PBEsol predicts that hexagonal Cs3CuO [No. 194] (+0.5% uniaxial strain along [1-100]) (remark: doubtful) has a mean lateral strain ε_lat of -0.027 %.
PBE+D3(BJ) gives rhombohedral MoS4W [No. 160] (+1.5% uniaxial strain along [1-100]) a mean lateral strain ε_lat of -0.313 %.
PBE predicts that Mn2Pd3Ag3 [I4mm] (-1.5% uniaxial strain along [001]) has a mean lateral strain ε_lat of 0.599 %.
r2SCAN predicts that trigonal MoN2Nb [No. 164] (-4.5% uniaxial strain along [0001]) has a mean lateral strain ε_lat of 1.333 %.
PBE gives monoclinic AuBiCuSn [No. 10] (-1.6% uniaxial strain along [010]) (remark: doubtful) a mean lateral strain ε_lat of 0.659 %.
r2SCAN predicts that T-La2CuO4 [I4/mmm] (-1% uniaxial strain along [001]) has a mean lateral strain ε_lat of 0.301 %.
LDA predicts that tetragonal AlInSb2 [No. 115] (-0.75% uniaxial strain along [001]) has a mean lateral strain ε_lat of 0.259 %.
PBEsol gives wurtzite AlN [P63mc] (+2.4% uniaxial strain along [0001]) a mean lateral strain ε_lat of -0.450 %.